Calculated properties

formula	space group	case	functional	remark	result	observed
ZrNbC2	R-3m	+0.75% uniaxial strain along [0001]	DFT-PBE	-	total DOS at the Fermi energy 0.339 states/eV per atom; average Fermi velocity 6.657 10⁵ m/s; elastic strain energy 0.814 meV/atom; stress along the uniaxial loading direction (positive for tension) 3.126 GPa	-
InH3	P-3m1	external pressure of 12 GPa	DFT (LDA)	-	total DOS at the Fermi energy 0.173 states/eV per atom; average Fermi velocity 8.287 10⁵ m/s	-
Zr3N	R-3c	(0001) plane strained biaxially by -2.25%	DFT-PBEsol	-	total DOS at the Fermi energy 0.865 states/eV per atom; elastic strain energy 14.51 meV/atom; average in-plane stress (tensile positive) -5.877 GPa	-
Si4Ge3C	P-43m	ε_[111] = -0.5%, uniaxial	GFN1-xTB (tight binding)	-	total DOS at the Fermi energy 0.104 states/eV per atom; elastic strain energy 0.231 meV/atom; stress along the uniaxial loading direction (positive for tension) -0.735 GPa	-
Mn4Bi3As	P-6m2	-	DFT-PBE	-	total DOS at the Fermi energy 0.473 states/eV per atom; spin polarisation in the vicinity of the Fermi level 5.41 %; largest atomic spin magnetic moment 3.409 μB	-
AuHgPb8	C222	-	AM05	doubtful	total DOS at the Fermi energy 0.438 states/eV per atom	-
TaO2	-	nanosheet	DFT-PBEsol	-	total DOS at the Fermi energy 0.646 states/eV per atom	-
TaZn2	Fd-3m	-	r²SCAN+SOC	-	total DOS at the Fermi energy 0.385 states/eV per atom	-
PtNiSn	P63/mmc	at 10 GPa	DFT-PBEsol	-	total DOS at the Fermi energy 0.453 states/eV per atom	-
Au	-	-	DFT (LDA)	-	total DOS at the Fermi energy 0.279 states/eV per atom; average Fermi velocity 13.44 10⁵ m/s; arithmetic mean of the Voigt and Reuss shear moduli 26.32 GPa; isotropic Young's modulus in the Voigt–Reuss–Hill (VRH) scheme 75.53 GPa; elastic modulus C11 212.3 GPa; elastic modulus C12 183.4 GPa	shear modulus = 27 GPa (polycrystal, pure, annealed), Young's modulus = 74.5 GPa (electrodeposit), C11 = 194 GPa (single crystal), C12 = 161 GPa (single crystal, 298 K)
NiCuAl	P3m1	(10-10) plane strained biaxially by +3.6%	MS2	-	total DOS at the Fermi energy 0.524 states/eV per atom; average Fermi velocity 4.956 10⁵ m/s	-
PtSi	P4/nmm	-	MS2	-	total DOS at the Fermi energy 0.117 states/eV per atom	-
NbN	Fm-3m	-	DFT-r2SCAN	doubtful	total DOS at the Fermi energy 0.469 states/eV per atom; average Fermi velocity 8.365 10⁵ m/s	-
Si7C	P3m1	ε_[11-20] = +0.8%, uniaxial	rev-vdW-DF2	-	total DOS at the Fermi energy 0.062 states/eV per atom	-
ZrPbS	P4/nmm	-	r²SCAN+rVV10	-	total DOS at the Fermi energy 0.304 states/eV per atom	-
CuGeAlAs2	Pmmm	-	DFT-PBE	doubtful	total DOS at the Fermi energy 0.431 states/eV per atom	-